According to r2SCAN+rVV10, tetragonal K$_{2}$PtI$_{6}$ [P4/mnc, No. 128] has a minimum Pt–I interatomic distance of 2.69 angstrom and a minimum K–I interatomic distance of 3.62 angstrom.
According to r2SCAN+U, monoclinic GaMoO$_{3}$ [C2/c, No. 15] has a B/G ratio of 3.57, a longitudinal speed of sound of 6.17 km s⁻¹, a transverse speed of sound of 2.79 km s⁻¹, an average speed of sound of 3.14 km s⁻¹, a T$_{Debye}$ of 398 K and a minimum phonon thermal conductivity of 1.2 W/mK.
At the r2SCAN level, monoclinic Ca$_{3}$Si$_{2}$N$_{2}$ [P2$_{1}$/m, No. 11] shows an elastic stiffness C11 of 130 GPa, an elastic stiffness C12 of 27.8 GPa, an elastic stiffness C13 of 42.6 GPa, an elastic stiffness C22 of 138 GPa, an elastic stiffness C23 of 29.4 GPa and an elastic stiffness C33 of 144 GPa.
At the r2SCAN+U level, Bi2NiO6 [Pnnm] shows an electron band mass of 1.30 m_0.
At the r2SCAN level, cubic PtGaSn [F$\bar{4}$3m, No. 216] shows a mean Bader basin volume V$_{Bader}$ of Pt of 24.4 Å^3, a mean Bader basin volume V$_{Bader}$ of Ga of 15.7 Å^3 and a mean Bader basin volume V$_{Bader}$ of Sn of 19.9 Å^3.
According to r2SCAN, tetragonal BaCuSF [P4/nmm, No. 129] has a V$_{zz}$(Ba) of -3.49 ×10²¹ V/m², a quadrupole asymmetry parameter for barium of 0.00, a size of the Ba NMR quadrupolar coupling C$_{Q}$ of 19.9 MHz, a highest pure quadrupole resonance frequency of barium of 9.94 MHz, a V$_{zz}$(Cu) of 1.57 ×10²¹ V/m² and a quadrupole asymmetry parameter for copper of 0.00.
At the r2SCAN level, hexagonal Sc$_{3}$NiRh$_{2}$In$_{3}$ [P$\bar{6}$2m, No. 189] shows a real part of the relative permittivity at 633 nm of 4.1 and an imaginary part of the dielectric constant at a wavelength of 633 nm of 20.
According to r2SCAN, orthorhombic MnAmSe$_{3}$ [Cmcm, No. 63] has an average Bader charge of Mn of 1.18 e, an average Bader charge of Am of 1.58 e and an average Bader charge of Se of -0.92 e.
At the r2SCAN level, tetragonal Y$_{2}$Ni$_{3}$PdGa$_{4}$ [P$\bar{4}$m2, No. 115] shows a width of the energy range where the principal components of Re ε differ in sign of 0.00 eV and an avg. Im ε$_{inter}$ for λ from 800 to 2500 nm of 44.
At the r2SCAN level, monoclinic PdAuSe$_{4}$ [C2/m, No. 12] shows a palladium 4d occupation number per atom of 8.8, a Pd 4d-band center vs. E$_{F}$ (occupied states) of -3.98 eV, a gold 5d occupation number per atom of 9.3, an Au 5d-band center vs. E$_{F}$ (occupied states) of -4.86 eV, a selenium 4p occupation number per atom of 4.3 and a Se 4p-band center vs. E$_{F}$ (occupied states) of -3.69 eV.
At the r2SCAN level, tetragonal LaScZn$_{2}$ [P4/mmm, No. 123] shows a V$_{zz}$(La) of -13.8 ×10²¹ V/m², a quadrupole asymmetry parameter for lanthanum of 0.00, a size of the La NMR quadrupolar coupling C$_{Q}$ of 69.0 MHz, a highest pure quadrupole resonance frequency of lanthanum of 14.8 MHz, a V$_{zz}$(Sc) of 2.17 ×10²¹ V/m² and a quadrupole asymmetry parameter for scandium of 0.00.
At the r2SCAN level, tetragonal Au$_{2}$AgGa [P4/mmm, No. 123] shows a gold 5d density of states at the Fermi energy per eV per gold atom of 0.075, a silver 4d density of states at the Fermi energy per eV per silver atom of 0.059, a gallium 4s density of states at the Fermi energy per eV per gallium atom of 0.11 and a gallium 4p density of states at the Fermi energy per eV per gallium atom of 0.36.
At the r2SCAN level, Cr6AlSi [Pm-3] shows a plasma frequency ω$_{p}$ of 2.79 eV, a root-mean-square Fermi velocity of 2.92 ×10⁵ m/s and a bulk resistivity × electron mean free path of 19.1 ×10⁻¹⁶ Ω m².
At the r2SCAN level, triclinic CaH$_{2}$Br$_{2}$ [P$\bar{1}$, No. 2] shows a distance to the convex hull of 52 meV/atom, an atomization energy per atom of 3.22 eV per atom and a density of 3.06 g/cm³.
According to r2SCAN+rVV10, trigonal KYCu$_{2}$Sb$_{2}$ [P$\bar{3}$m1, No. 164] has a CIELAB lightness L* of 70, an a* (CIELAB colour) of 6, a color parameter b* of 3 and a chroma C* of 6.
At the r2SCAN level, Y4NiRh [C2/c] shows a net spin moment of 0.00 μB/atom.
At the r2SCAN level, triclinic Zn$_{2}$In$_{3}$Ga$_{4}$ [P$\bar{1}$, No. 2] shows an interband imaginary permittivity ε″ at 0.5 eV of 118, an interband imaginary permittivity ε″ at 0.75 eV of 57, an interband imaginary permittivity ε″ at 1 eV of 42, an interband imaginary permittivity ε″ at 1.25 eV of 41, an interband imaginary permittivity ε″ at 1.5 eV of 43 and an interband imaginary permittivity ε″ at 2 eV of 36.
At the r2SCAN level, monoclinic Pd$_{8}$SnP$_{2}$ [C2/m, No. 12] shows a mean Bader basin volume V$_{Bader}$ of Pd of 16.0 Å^3, a mean Bader basin volume V$_{Bader}$ of Sn of 16.5 Å^3 and a mean Bader basin volume V$_{Bader}$ of P of 12.1 Å^3.
According to r2SCAN, alpha′-AlH$_{3}$ has an average Bader charge of Al of 2.37 e and an average Bader charge of H of -0.79 e.
At the r2SCAN+rVV10 shifted to the HSE06 gap level, monoclinic WO$_{2}$F$_{2}$ [Cc, No. 9] shows a refractive index n at 589 nm for polarisation normal to (100) of 1.84, a refractive index n$_{b}$ at 589 nm of 2.11 and a refractive index for 589 nm light polarised parallel to the c-axis of 2.12.
At the r2SCAN level, tetragonal Fe$_{5}$B$_{2}$P [I4/mcm, No. 140] shows a density of states at the Fermi energy of 0.57 per eV per atom.
At the r2SCAN level, tetragonal NiAu [P4/nmm, No. 129] shows a mean atomic volume of 14.1 Å³/atom.
According to r2SCAN+rVV10, monoclinic ZnSeO$_{3}$ [C2/m, No. 12] has a minimum Se–O interatomic distance of 1.72 angstrom and a minimum Zn–O interatomic distance of 2.07 angstrom.
At the r2SCAN+rVV10 level, Ba3PtSb2 [Pnma] shows a computed electronic band gap of 0.24 eV.
At the r2SCAN level, Sc3S [Cmcm] shows a V$_{zz}$(S) of -2.40 ×10²¹ V/m², a quadrupole asymmetry parameter for sulfur of 0.27, a size of the S NMR quadrupolar coupling C$_{Q}$ of 4.02 MHz and a highest pure quadrupole resonance frequency of sulfur of 2.04 MHz.
At the r2SCAN+U+rVV10 level, triclinic KAg$_{2}$MoBr$_{8}$ [P$\bar{1}$, No. 2] shows a magnetic moment on the molybdenum atom of 2.12 μB.
At the r2SCAN level, tetragonal PtCu$_{15}$Au$_{4}$ [P4/mmm, No. 123] shows a mean Bader basin volume V$_{Bader}$ of Pt of 17.8 Å^3, a mean Bader basin volume V$_{Bader}$ of Cu of 11.2 Å^3 and a mean Bader basin volume V$_{Bader}$ of Au of 18.0 Å^3.
At the r2SCAN level, cubic TaCo$_{4}$Zn [F$\bar{4}$3m, No. 216] shows a formation energy per atom of -0.04 eV per atom.
According to r2SCAN+rVV10, orthorhombic CsKS$_{3}$ [Cmc2$_{1}$, No. 36] has a size of the K NMR quadrupolar coupling C$_{Q}$ of 0.800 MHz and a highest pure quadrupole resonance frequency of potassium of 0.406 MHz.
According to r2SCAN+SOC, tetragonal Na$_{2}$CaTiO$_{4}$ [I$\bar{4}$2m, No. 121] has a hole-band spin splitting of 0.00 meV and a spin splitting of the conduction band of 0.00 meV.
According to r2SCAN, Y6TaO12 [R-3] has a m$_{e}$* (∥ ab) of 5.8 m_0 and an electron effective mass along the c axis of 8.5 m_0.
At the r2SCAN level, monoclinic V$_{5}$Mo$_{2}$ [C2/m, No. 12] (remark: metallic, and in good metals electrons carry most of the heat) shows a B/G ratio of 4.22, a longitudinal speed of sound of 6.08 km s⁻¹, a transverse speed of sound of 2.58 km s⁻¹, an average speed of sound of 2.92 km s⁻¹, a T$_{Debye}$ of 361 K and a minimum phonon thermal conductivity of 1.1 W/mK.